1. AlIn3As4 in P-43m: HSEsol calculated E_gap 0.69 eV
2. InGaAlAs₃ in P1, #1: GGA-PBEsol calculated E_gap 0.54 eV
3. TiPtSe2Te2 in P-3m1, at 3 GPa: rev-vdW-DF2 calculated E_gap 0.00 eV
4. ordered Zr₀.₅Ti₀.₅Se₂, sheet, in-plane εxx = εyy = +1%: MS2 (remark: doubtful: the gap is so narrow that the bands may be crossed or inverted) calculated E_gap 0.10 eV
5. ZrGe₂SiO₈ in C2/m, #12: HSE calculated E_gap 4.37 eV
6. ordered WSe₁.₅Te₀.₅ in P3m1, #156, under biaxial strain of -0.5% in the (0001) plane: GW (G0W0 from PBE) calculated E_gap 1.23 eV
7. Mn₂NiMgAl₄ in Pmmm, #47: LDA calculated E_gap 0.00 eV
8. ordered Cd₂PbS₁.₅Se₁.₅ in P3m1, #156: r²SCAN calculated E_gap 1.60 eV
9. ZrO₂ in P4₂/nmc, #137, under uniaxial strain of -0.8% in the [100] direction: HSE06@PBE calculated E_gap 6.09 eV; vs expt.: unstrained ZrO2 (tetragonal, P42/nmc): band gap 5.8 eV
10. WSeTe, sheet, uniaxially strained by +1.5% along a shortest lattice vector: GGA-PBEsol calculated E_gap 1.41 eV
11. InAlAsSb in Pmm2, on the lattice of GaAlAsSb: PBEsol+SOC calculated E_gap 0.36 eV
12. Co6GeSi5 in Pmm2, -0.75% uniaxial strain along [001]: GGA-PBE calculated E_gap 0.00 eV
13. GeSi₅ in I4̄m2, #119, under biaxial strain of -2.25% in the (001) plane: HSE06@PBE calculated E_gap 0.89 eV
14. Pb₃HfZrTiO₉ in P3m1, #156: GGA-PBEsol calculated E_gap 2.75 eV
15. Cs₂SnCdI₆ in P4/m, #83, +1.5% biaxial strain in (100), no Poisson relaxation: HSE06@PBE calculated E_gap 1.21 eV
16. HfSnO₄ in P4̄m2, #115: HSE06@PBE calculated E_gap 3.38 eV